First-principles data

| crystal | case | method | remark | result |
|---|---|---|---|---|
| amorphous indium gallium zinc oxide with an atomic ratio of In:Ga:Zn = 3:1:1 | O atom (bonded to 2 In, 1 Ga and 1 Zn; 3.11 Å from the defect) at an O vacancy (charge 0; the missing O was bonded to 2 In and 2 Zn; nearest metals Zn at 1.4 Å, Zn at 1.5 Å, In at 2.4 Å, In at 2.6 Å and Zn at 3.6 Å) | LAK on r2SCAN geometries | such values missed their lab check; a learned potential made the glass | quadrupole coupling C_Q of ¹⁷O 2.67 MHz |
| amorphous ternary oxide containing indium and gallium in a mole ratio of 1 to 2 | O atom (bonded to 1 In and 2 Ga; 3.61 Å from the defect) at interstitial H (charge -1; as H on metal; nearest metals In at 1.9 Å, In at 2.0 Å, Ga at 3.2 Å, Ga at 3.2 Å and In at 3.5 Å) | LAK on r2SCAN geometries | such values missed their lab check; a learned potential made the glass; usually not the lowest form at this charge; includes a lasting rearrangement of the glass | quadrupole coupling C_Q of ¹⁷O 5.02 MHz |
| amorphous ternary oxide containing indium and zinc in a mole ratio of 2 to 1 | O atom (bonded to 2 In and 2 Zn; to 3 In without the defect; 3.12 Å from the defect) at an O vacancy (charge +2; the missing O was bonded to 2 In and 1 Zn; nearest metals In at 2.4 Å, Zn at 2.6 Å, In at 2.8 Å, In at 3.0 Å and In at 3.1 Å) | DFT-r2SCAN | such values missed their lab check; a learned potential made the glass | quadrupole coupling C_Q of ¹⁷O 2.40 MHz; field-gradient asymmetry η 0.43 |
| amorphous In-Zn oxide (In:Zn = 1:5) | O atom (bonded to 4 Zn at 1.95 to 2.01 Å), defect-free, quenched sample 4 | HSE06 on r2SCAN geometries | such values missed their lab check; a learned potential made the glass | quadrupole coupling C_Q of ¹⁷O -1.25 MHz |
| amorphous indium gallium zinc oxide with an atomic ratio of In:Ga:Zn = 2:3:1 | O atom (bonded to 2 Ga and 1 Zn; 2.62 Å from the defect) at an O vacancy (charge 0; the missing O was bonded to 1 In and 2 Ga; nearest metals In at 1.6 Å, Ga at 1.8 Å, Ga at 2.1 Å, In at 2.9 Å and In at 3.6 Å) | LAK on r2SCAN geometries | such values missed their lab check; a learned potential made the glass | quadrupole coupling C_Q of ¹⁷O -3.76 MHz |
| reduced-density amorphous InGaZnO₄ (ρ = 5.53 g cm⁻³) | O atom (bonded to 2 Ga and 1 Zn; to 1 In, 2 Ga and 1 Zn without the defect; 3.20 Å from the defect) at an O vacancy with one H 2.6 Å away (charge -1; as H on metal; the missing O was bonded to 2 In and 1 Zn; the metals nearest to the vacant site are In at 1.5 Å, In at 1.9 Å, Zn at 3.3 Å, Zn at 3.4 Å and Zn at 3.5 Å) | LAK on r2SCAN geometries | such values missed their lab check; a learned potential made the glass; the structure isn't a minimum in HSE06; metals trap two of the electrons, and in HSE06 such forms are almost never as stable as charge +1 | quadrupole coupling C_Q of ¹⁷O 3.37 MHz |
| amorphous In-Ga-Zn oxide (In:Ga:Zn = 1:3:6) | O atom (bonded to 1 Ga and 3 Zn; 3.18 Å from the defect) at an O vacancy holding one H (charge -1; as H on metal; the missing O was bonded to 1 Ga and 3 Zn; nearest metals Zn at 1.9 Å, Zn at 2.0 Å, Ga at 2.1 Å, Zn at 2.7 Å and Ga at 2.8 Å) | DFT-r2SCAN | such values missed their lab check; a learned potential made the glass; metals trap two of the electrons, and in HSE06 such forms are almost never as stable as charge +1; the sign means little, as η is near 1 | quadrupole coupling C_Q of ¹⁷O 2.59 MHz; field-gradient asymmetry η 0.93 |
| amorphous ternary oxide containing indium and gallium in a mole ratio of 1 to 5 | O atom (bonded to 4 Ga at 1.89 to 2.28 Å), no defects, quench #4 | HSE06 on r2SCAN geometries | such values missed their lab check; a learned potential made the glass | quadrupole coupling C_Q of ¹⁷O -3.43 MHz |